r2SCAN+rVV10 predicts that BaGa2GeSe6 (P1) has a barium 5p occupation number per atom of 6.0, an occupied Ba 5p band center relative to the valence band maximum of -12.87 eV, a gallium 4s occupation number per atom of 1.0, an occupied Ga 4s band center relative to the valence band maximum of -7.00 eV, a gallium 4p occupation number per atom of 1.8 and a germanium 4s occupation number per atom of 1.3.
r2SCAN gives AsBi2Hf4P (P-3m1) an arsenic 4s occupation number per atom of 1.4, a mean energy of the filled arsenic 4s states measured from the Fermi level of -12.40 eV, an arsenic 4p occupation number per atom of 3.7, a mean energy of the filled arsenic 4p states measured from the Fermi level of -4.50 eV, a phosphorus 3p occupation number per atom of 3.7 and a mean energy of the filled phosphorus 3p states measured from the Fermi level of -4.52 eV.
r2SCAN+rVV10 predicts that BaCl8NbTl2 (P2/m) has a thallium 6s occupation number per atom of 1.9, an occupied Tl 6s band center relative to the valence band maximum of -4.30 eV, a thallium 6p occupation number per atom of 0.8, a barium 5p occupation number per atom of 6.0, an occupied Ba 5p band center relative to the valence band maximum of -12.78 eV and a niobium 4d occupation number per atom of 3.5.
r2SCAN gives As2MoS (C2/m) a molybdenum 4d occupation number per atom of 5.2, a mean energy of the filled molybdenum 4d states measured from the Fermi level of -3.15 eV, an arsenic 4s occupation number per atom of 1.7, a mean energy of the filled arsenic 4s states measured from the Fermi level of -10.71 eV, an arsenic 4p occupation number per atom of 3.2 and a mean energy of the filled arsenic 4p states measured from the Fermi level of -3.16 eV.
r2SCAN gives BaCa8 (I4/mmm) a barium 5p occupation number per atom of 6.0 and a mean energy of the filled barium 5p states measured from the Fermi level of -14.35 eV.
r2SCAN predicts that Au6Ba2SbSn (C2/m) has a tin 5p occupation number per atom of 3.2, a mean energy of the filled tin 5p states measured from the Fermi level of -3.20 eV, an antimony 5s occupation number per atom of 1.8, a mean energy of the filled antimony 5s states measured from the Fermi level of -9.60 eV, an antimony 5p occupation number per atom of 3.9 and a mean energy of the filled antimony 5p states measured from the Fermi level of -3.41 eV.
r2SCAN predicts that Pr2(C2O4)(HPO3)2·4H2O (P-1) has a praseodymium 5d occupation number per atom of 1.1, an occupied Pr 5d band center relative to the valence band maximum of -3.27 eV, a hydrogen 1s occupation number per atom of 0.5, an occupied H 1s band center relative to the valence band maximum of -5.36 eV, a carbon 2p occupation number per atom of 1.8 and an occupied C 2p band center relative to the valence band maximum of -6.03 eV.
r2SCAN predicts that TiRhPtGa (I-4m2) has a gallium 4s occupation number per atom of 1.2, a mean energy of the filled gallium 4s states measured from the Fermi level of -7.85 eV, a gallium 4p occupation number per atom of 2.5 and a mean energy of the filled gallium 4p states measured from the Fermi level of -4.27 eV.
r2SCAN predicts that AuPt8Y3 (R3m) has an yttrium 4d occupation number per atom of 2.0, a mean energy of the filled yttrium 4d states measured from the Fermi level of -3.26 eV, a platinum 5d occupation number per atom of 9.0, a mean energy of the filled platinum 5d states measured from the Fermi level of -3.49 eV, a gold 5d occupation number per atom of 9.7 and a mean energy of the filled gold 5d states measured from the Fermi level of -4.07 eV.
r2SCAN predicts that C2LaO6Tl (C2/c) has a thallium 6s occupation number per atom of 1.9, an occupied Tl 6s band center relative to the valence band maximum of -2.38 eV, a thallium 6p occupation number per atom of 0.4, an occupied Tl 6p band center relative to the valence band maximum of -2.97 eV, a lanthanum 5d occupation number per atom of 1.1 and an occupied La 5d band center relative to the valence band maximum of -3.88 eV.
r2SCAN gives AsRu5V2 (Pbam) an arsenic 4p occupation number per atom of 3.4 and a mean energy of the filled arsenic 4p states measured from the Fermi level of -5.60 eV.
r2SCAN gives Rh3Y2Zn (P63/mmc) an yttrium 4d occupation number per atom of 2.1, a mean energy of the filled yttrium 4d states measured from the Fermi level of -2.22 eV, a rhodium 4d occupation number per atom of 8.4, a mean energy of the filled rhodium 4d states measured from the Fermi level of -2.21 eV, a zinc 3d occupation number per atom of 9.9 and a mean energy of the filled zinc 3d states measured from the Fermi level of -7.06 eV.
r2SCAN predicts that L21 Co2FeGa has a gallium 4p occupation number per atom of 2.8 and a mean energy of the filled gallium 4p states measured from the Fermi level of -3.99 eV.
r2SCAN gives NbRu5Ti6 (Immm) a titanium 3d occupation number per atom of 2.8, a mean energy of the filled titanium 3d states measured from the Fermi level of -2.07 eV, a niobium 4d occupation number per atom of 4.6, a mean energy of the filled niobium 4d states measured from the Fermi level of -1.59 eV, a ruthenium 4d occupation number per atom of 7.4 and a mean energy of the filled ruthenium 4d states measured from the Fermi level of -2.62 eV.
r2SCAN+rVV10 gives As2Br2Rb5 (Cmce) a bromine 4p occupation number per atom of 5.8 and an occupied Br 4p band center relative to the valence band maximum of -4.33 eV.
r2SCAN+rVV10 predicts that AgGaHg2Te4 (I-42m) has a silver 4d occupation number per atom of 9.9, an occupied Ag 4d band center relative to the valence band maximum of -3.87 eV, a mercury 5d occupation number per atom of 10, an occupied Hg 5d band center relative to the valence band maximum of -7.07 eV, a gallium 4s occupation number per atom of 1.1 and an occupied Ga 4s band center relative to the valence band maximum of -7.40 eV.